Simulation summary

When polar orthorhombic Hf$_{0.5}$Zr$_{0.5}$O$_{2}$ (space group 29) with cation-site Y at 6.25% and compensating O vacancies on 1.56% of the O sublattice ((001) film at -1% biaxial strain, one quasi-random Hf15Zr15Y2O63 cell, uniform polarization reversal with the polar and spacer layers swapping roles) is calculated with DFT (r2SCAN) (remark: not checked against measurements), the switching barrier is 51.2 meV per formula unit, the energy of the reversed state relative to the start, with the dopants left in place is 20.0 meV per formula unit and the spontaneous polarization (half the charge switched along c) is 49.9 μC/cm².

We ran DFT (LDA) on wurtzite AlN with Li on 4.17% of the cation sites and Ti on 8.33% of the cation sites (stress-free, one quasi-random Al42Ti4Li2N48 cell, uniform polarization reversal through the layered hexagonal structure) (remark: not checked against measurements) and found that its switching barrier is 117.2 meV per formula unit, its energy of the reversed state relative to the start, with the dopants left in place is -5.1 meV per formula unit and its spontaneous polarization (half the charge switched along c) is 131.8 μC/cm².

We ran HSE06 on r²SCAN+rVV10 geometries on (Ca, Ta)-codoped w-AlN with Ca on 4.17% and Ta on 2.08% of cation sites (stress-free, one quasi-random Al45Ca2TaN48 cell, lowest unconstrained path found for polarization reversal in 48 formula units) (remark: not checked against measurements) and found that its switching barrier is 82.1 meV per formula unit.

When polar orthorhombic Hf$_{0.5}$Zr$_{0.5}$O$_{2}$ (space group 29) with cation-site Mg at 3.12% and compensating O vacancies on 1.56% of the O sublattice ((001) film at -2% biaxial strain, one quasi-random Zr16Hf15MgO63 cell, uniform polarization reversal through the tetragonal structure) is calculated with HSE06 on r²SCAN+rVV10 geometries (remark: not checked against measurements), the switching barrier is 47.5 meV per formula unit.

When HfO$_{2}$ (Pca2₁) doped with Ti at 3.12% of the cation sublattice (stress-free, one quasi-random Hf31TiO64 cell, uniform polarization reversal with the polar and spacer layers swapping roles) is calculated with DFT (LDA) (remark: not checked against measurements), the switching barrier is 124.5 meV per formula unit, the energy of the reversed state relative to the start, with the dopants left in place is 0.0 meV per formula unit and the spontaneous polarization (half the charge switched along c) is 57.2 μC/cm².

When polar orthorhombic (Pca21) HfO2 with Sc on 6.25% of the cation sites and Nb on 6.25% of the cation sites (stress-free, one quasi-random Hf28Sc2Nb2O64 cell, uniform polarization reversal with the polar and spacer layers swapping roles) is calculated with DFT (r2SCAN) (remark: not checked against measurements; another path to the same state is lower), the switching barrier is 57.4 meV per formula unit.

When wurtzite GaN in which Zn replaces 8.33% of the cations and O replaces 8.33% of the anions (stress-free, one quasi-random Ga44Zn4N44O4 cell, uniform polarization reversal through the layered hexagonal structure) is calculated with r²SCAN+rVV10 (remark: not checked against measurements), the switching barrier is 441.3 meV per formula unit and the energy of the reversed state relative to the start, with the dopants left in place is 0.2 meV per formula unit.

We ran HSE06 on r²SCAN+rVV10 geometries on orthorhombic Pca2_1 Hf$_{0.5}$Zr$_{0.5}$O$_{2}$ doped with Ge on 3.12% of the cation sites, with uncompensated vacancies on 3.12% of the O sites (stress-free, one quasi-random Zr16Hf15GeO62 cell, uniform polarization reversal through the tetragonal structure) (remark: not checked against measurements) and found that its switching barrier is 43.8 meV per formula unit.